Q: What does r2SCAN+rVV10 on rescaled r2SCAN geometries give for Cl at a vacancy trap on the W sublattice of WC in P-6m2 (remark: not checked against measurements; the small cell strains the interstitial, raising its energy)?
A: The log10 of the vacancy concentration per host atom required to trap 50% of the Cl at 100 °C is -91.5, the log10 of the vacancy concentration per host atom required to trap 50% of the Cl at 400 °C is -50.9 and the log10 of the vacancy concentration per host atom required to trap 50% of the Cl at 800 °C is -32.0.

Q: What does r2SCAN+rVV10 on rescaled r2SCAN geometries give for Cl at a vacancy trap on the N sublattice of TiAlN2 in I4_1/amd (remark: not checked against measurements; the small cell strains the interstitial, raising its energy)?
A: The log10 of the vacancy concentration per host atom required to trap 50% of the Cl at 100 °C is -87.7, the log10 of the vacancy concentration per host atom required to trap 50% of the Cl at 400 °C is -48.5 and the log10 of the vacancy concentration per host atom required to trap 50% of the Cl at 800 °C is -30.3.

Task: estimate the r2SCAN+rVV10 on rescaled r2SCAN geometries result for Cl at a vacancy trap on the Ta sublattice of TaSi2 in P6_222 (remark: not checked against measurements).
Answer: log10 of the vacancy concentration per host atom required to trap 50% of the Cl at 100 °C -58.0, log10 of the vacancy concentration per host atom required to trap 50% of the Cl at 400 °C -32.4 and log10 of the vacancy concentration per host atom required to trap 50% of the Cl at 800 °C -20.6

Task: estimate the r²SCAN result for Cl trapped at a vacancy of Al in Ti2AlC in P63/mmc (remark: not checked against measurements).
Answer: log10 of the vacancy concentration per host atom required to trap 50% of the Cl at 100 °C -50.9, log10 of the vacancy concentration per host atom required to trap 50% of the Cl at 400 °C -28.9 and log10 of the vacancy concentration per host atom required to trap 50% of the Cl at 800 °C -18.7